First-principles data

| Formula | Space group | System | Functional | Remark | Result |
|---|---|---|---|---|---|
| strontium-doped Hf₀.₅Zr₀.₅O₂ in the polar Pca2_1 phase, Sr on 6.25% of cation sites with compensating V_O on 3.12% of O sites | - | (111) film, +2% biaxial strain, Hf₁₅Zr₁₅Sr₂O₆₂ SQS cell, single domain, axis 1 = long axis, axis 3 ∥ P (fluorite reference) | PBEsol | not checked against measurements; the polar phase is strongly distorted; the atoms moved further after the cell was relaxed, which leaves some stress | stiffness coefficient C44 67 GPa; stiffness coefficient C55 46 GPa; stiffness coefficient C66 53 GPa |
| bare W(100) surface | - | one impact of a neutral 25 eV He atom, θ = 0° from the surface normal, impact parameter b = 1.87 Å (W, top layer) and 0.60 Å (W, depth 1.5 Å), T_slab = 0 K, depth = 0 at the topmost host atom, negative above | r2SCAN molecular dynamics | one trajectory, not a mean | depth of the impinging particle after 12 fs of simulation time 0.71 angstrom; depth of the impinging particle after 12.9 fs of simulation time 0.79 angstrom; depth of the impinging particle after 17.5 fs of simulation time 0.76 angstrom; depth of the impinging particle after 22.7 fs of simulation time -0.42 angstrom; depth of the impinging particle after 26.8 fs of simulation time -1.68 angstrom; depth of the impinging particle after 30.7 fs of simulation time -2.94 angstrom |
| the second transition state in the aqueous cleavage of the Si-O bond of Si(CH3)(OH)2-OSiH3 (a cluster model of a low-k organosilicate) by NH2OH (by its O) | - | 3 further explicit waters, etchant at 1 mol/L, associative path; at this point: Si-O breaks | ωB97M-V/SMD//B3LYP-D4 | - | WBI of the Si–O bond to the leaving group 0.14; charge of the central Si in Knizia's intrinsic atomic orbital scheme 1.79 e; leaving-oxygen IAO charge -1.03 e |
| bare Mo(110) | - | surface Mo atom (bonded to 10 Mo, and to C of the adsorbate; level with the adsorbate-free surface's top heavy atom; one of 2 alike) beside the adsorbed product of the step Co(C5H5)(CO)* → Co(C5H5)* + CO* (earlier: CoCp(CO)2 dissociates at its bond to CO), coverage 0.89 per nm² | r2SCAN ΔSCF on r2SCAN+rVV10 geometries | its lab check passed, but had no case like this; the product may have lower forms | Mo 3d5/2 core-level binding energy (CLBE, Fermi-level reference, aligned to one measured peak) 227.73 eV; Mo 3d5/2 core-level shift with respect to the substrate line -0.17 eV; initial-state term of ΔE_B(Mo 3d5/2) relative to the substrate line -0.16 eV; core-hole screening contribution to the Mo 3d5/2 BE shift relative to the substrate signal -0.01 eV |
| α-quartz GeO₂ | - | C incorporated on the Ge sublattice (C_Ge) | DD-RSH-CAM | this charge state isn't settled | shortest C–O bond length, q = +4 1.14 angstrom; displacement of C from the lattice site in charge state +4 1.34 angstrom; shortest C–O bond length, q = +3 1.25 angstrom; displacement of C from the lattice site in charge state +3 0.69 angstrom; shortest C–O bond length, q = +2 1.24 angstrom; displacement of C from the lattice site in charge state +2 0.81 angstrom |
| Ge | - | interstitial Ge (Geᵢ), N↑ − N↓ equivalent to 0 μB at q = +2 and 1 μB at q = +1 | DD-r2SCAN | one charge is never the lowest (negative U); such values missed their lab check | energy released on relaxing charge state +2 from the equilibrium geometry of charge state +1 to its own 0.99 eV |
| CH3NC adsorbed on Al/Rh-terminated RhAl(110) | - | - | rev-vdW-DF2 | - | shortest C-Rh distance (adsorbate C, surface Rh) 1.92 angstrom; largest C-N bond length inside the adsorbate 1.41 angstrom; length of the C–H bond in the adsorbed state 1.10 angstrom |
| O₂_i molecule in a-In-Ga-Zn-O at an In:Ga:Zn atomic ratio of 2:3:1 | - | void-adjacent site where it sits as triplet O₂ in charge state 0, neither O bonded to a metal, E_F at the CBM, relative to O₂ gas | r²SCAN | a learned potential made the glass; not checked against measurements, and a related check on crystals missed; without dispersion; one site in one model | formation energy of the defect in the 0 charge state 0.70 eV; formation energy of the defect in the -1 charge state 0.13 eV |
| Al on W's site in a stack of orthorhombic Hf0.5Zr0.5O2 between W(001) electrodes with 6.0 more O per nm² | - | in the electrode's outer plane at interface 1, at a site bonded to 2 O + 6 W, 7.5×10¹³ per cm² | PBEsol | one site in one model; not checked against measurements | formation energy at the electrode's Fermi level (against fcc Al and bcc W) -1.09 eV |
| C substituting for Si at the B20 CoSi(001)/O-terminated α-quartz SiO₂(0001) coincidence interface | - | solute occupying the most compressed Si site, one per 1.54 nm², surface cells matched 8:7, rotated by 0°, SiO₂ strained 2.9% and 1.8% | r²SCAN | not checked against measurements; an idealized interface, with no sites tried inside the SiO2; the partner has distorted; the host has moments that may be an artifact; the interface was relaxed in a higher electronic state | solute segregation energy, referenced to a substitutional site in bulk CoSi (negative values favour segregation) -1.74 eV |
| unsupported (111) nanosheet of 5 cation layers taken from the cubic P-43m polymorph of ZrO₂ | - | each face with 2 O exchanged for NH per 45 Å² | PBEsol on r2SCAN+rVV10 geometries | not checked against measurements; the film left that phase as it relaxed, and what it became depends on the search; the bare film was held to its symmetry | reaction energy relative to the bare film per O replaced by NH, with NH₃ consumed and H₂O released (negative if favorable) 0.917 eV |
| amorphous In-Ga-Zn oxide (In:Ga:Zn = 1:1:2) | - | O atom (bonded to 1 In, 1 Ga and 2 Zn; to 2 In and 2 Zn without the defect; 3.72 Å from the defect) at an O vacancy (charge +2; the missing O was bonded to 2 In and 2 Zn; nearest metals In at 2.0 Å, Zn at 2.4 Å, In at 2.5 Å, Zn at 3.2 Å and Zn at 3.3 Å) | r²SCAN | not checked against measurements; a learned potential made the glass; includes a lasting rearrangement of the glass; without the cell's charged background, about 0.2 eV higher per unit of positive charge; with the core hole its sign may differ | O 1s XPS binding energy shift (initial-state approximation) referenced to the mean of all O sites in the defect-free film -0.24 eV; initial-state O 1s core-level shift (CLS) from the same atom's binding energy in the pristine structure -0.28 eV |
| NH₃* → NH₂* + H* on Ru(0001) already carrying 5.9 × 10¹⁴ NH/cm² | - | supercell area of 1.02 nm² | harmonic transition-state theory on optB88-vdW//rev-vdW-DF2 | the same calculation in rev-vdW-DF2 missed its lab check on clean surfaces' barriers; the layer rearranges into a lower form than its reference | lg(k_rev/s⁻¹) at 300 °C, site-normalised, unit coverages 2.8 |
| orthorhombic CoW₂B₂ | Immm | monocrystalline, zero surface specularity, mean over crystallographic orientations | PBEsol + a Boltzmann size-effect model | not checked against measurements; its bulk resistivity comes from a calculation that missed its lab check | resistivity at 295 K for a film thickness of 5 nm 28.9 μΩ·cm; resistivity at 295 K for a film thickness of 10 nm 23.3 μΩ·cm; resistivity at 295 K for a film thickness of 20 nm 20.4 μΩ·cm; resistivity at 295 K for a film thickness of 50 nm 18.8 μΩ·cm |
| an O vacancy near the interface of Hf0.5Zr0.5O2/SiO2 on Si(001) | - | 0.1 Å into the amorphous Hf0.5Zr0.5O2 from interface 2, the first interface of SiO2 with Hf0.5Zr0.5O2, total charge +1, reaction: H in the O vacancy → the vacancy + H on a nearby anion | r²SCAN | one path at one site in one model; the products have a lower arrangement; only H's modes are counted, with one too many at the saddle; not checked against measurements | zero-point energy contribution to the forward reaction barrier for hydrogen (¹H) -0.028 eV; zero-point energy contribution to the forward reaction barrier for deuterium -0.020 eV; zero-point correction to the reverse barrier with hydrogen -0.101 eV; zero-point energy correction to the reverse barrier for deuterium -0.071 eV; ΔE_ZPE (reaction, H) 0.073 eV; zero-point energy contribution to ΔE of reaction, with deuterium 0.052 eV |
| Si–Si bond scission by aqueous HF₂⁻ in Si(GeH₃)(SiH₃)(OH)-SiH₃ (SiGe cluster model) | - | with 3 extra explicit water molecules and 1 M etchant, via an associative route | ωB97M-V/C-PCM//B3LYP-D4 | this method missed its lab check | G_rel of the reactant complex (RC) at 25 °C, with the infinitely separated reactants set to zero 23.0 kJ/mol; Gibbs energy change at 25 °C on going from the separated reactants to transition state 1 (Si-F formation accompanied by 2 H transfers) 49.0 kJ/mol; ΔG of the first intermediate (adduct) vs. separated reactants at 25 °C 34.6 kJ/mol; relative Gibbs energy ΔG of INT2 (bond cleaved, incoming group bound to the central atom, 25 °C, separated reactants as zero) 60.3 kJ/mol; TS3 Gibbs energy vs. free reactants (2 H transfers, 25 °C) 69.4 kJ/mol; ΔG of the product complex vs. separated reactants (25 °C) -97.3 kJ/mol |
| SiO₂ (amorphous, ordinary density, from bond switching) | - | reaction Si-O + H2O → Si-OH + H-O of one molecule with one Si-O bond, in the product state after cleavage of one typical Si–O bond (length 1.62 Å, Si–O–Si angle 157°, Si center bound to 4 O, departing O to 2 Si) | r2SCAN+rVV10 | the glass is a bond-switching model | interatomic distance from the attacked Si center to the leaving-group O 2.93 angstrom; Si–O_mol distance at the attacked Si 1.63 angstrom; separation of the migrating hydrogen from the molecule-derived oxygen 3.28 angstrom; distance d(O–H) between the leaving and transferred atoms 0.97 angstrom |
| gas-phase reaction RuH2(CO)4 → RuH2(CO)3 + CO | - | - | a collision-limit estimate on PBE0-D3(BJ) | not checked against measurements | common logarithm of an upper bound on the high-pressure-limit rate constant in s⁻¹ at 200 °C 0.4; common logarithm of an upper bound on the high-pressure-limit rate constant in s⁻¹ at 300 °C 3.5; common logarithm of an upper bound on the high-pressure-limit rate constant in s⁻¹ at 400 °C 5.7 |
| wz-AlN with a cation-site La concentration of 8.33% | - | (0001) epitaxial film, -2% biaxial strain, alloy modeled by one Al₄₄La₄N₄₈ SQS | PBEsol | the same calculation in r2SCAN+rVV10 missed its lab check | ion-clamped dielectric constant perpendicular to c 5.08; optical dielectric constant along the c-axis 5.31 |
| orthorhombic HfO₂(100) film on an amorphous SiO₂ substrate | - | O atom (bonded to 1 Si at 1.66 Å and 2 Hf at 2.06 to 2.32 Å; 2.9 Å from the defect's centre; 0.2 Å into the amorphous SiO2 from the interface) at interstitial O (charge -2; 0.6 Å into the amorphous SiO2 from the interface) in a stack | r2SCAN ΔSCF on HSE06 geometries | atoms' shifts narrowly missed their lab check; one small model of the interface; includes this model's interface dipole | core-level O 1s binding-energy shift (relative to the mean line inside the orthorhombic HfO2 without the defect) 0.68 eV |
| GaAs | F-43m | ordered C-for-Ga substitution (1 per 8 Ga sites), charge-neutral Ga₇CAs₈ cell with F-43m symmetry | r²SCAN | - | average lattice parameter a referred to the host unit cell 5.572 angstrom; volume change per C atom relative to the pure host -18.6 Å3 |
| single Mo adatom on the Ag(110) surface | - | - | transition-state theory on r2SCAN+rVV10 | this method missed its lab check on barriers; the adatom is metastable, as it's lower once it enters or rearranges the surface; the prefactor is assumed, and may be tenfold off | k_ex per path, adatom ↔ surface atom (T = 25 °C) 1.1e+09 s⁻¹; k_ex per path, adatom ↔ surface atom (T = 100 °C) 5.6e+09 s⁻¹; k_ex per path, adatom ↔ surface atom (T = 250 °C) 3.5e+10 s⁻¹; k_ex per path, adatom ↔ surface atom (T = 400 °C) 9.6e+10 s⁻¹ |
| TiO₂(101) (anatase, clean surface) | - | surface O atom (bonded to 3 Ti; 1.4 Å below the surface's top heavy atom; one of 6 alike) | HSE06 ΔSCF on r2SCAN+rVV10 geometries | - | O 1s XPS binding energy on the vacuum scale with single-line experimental calibration 535.72 eV; O 1s core-level shift with respect to the substrate line 0.07 eV |
| the gas-phase dissociative ionization e⁻ + InEt3 → InEt2⁺ + C2H5 + 2 e⁻ | - | - | CCSD(T)//ωB97X-D3(BJ) | not checked against measurements | E_th (thermochemical, 0 K) 8.18 eV |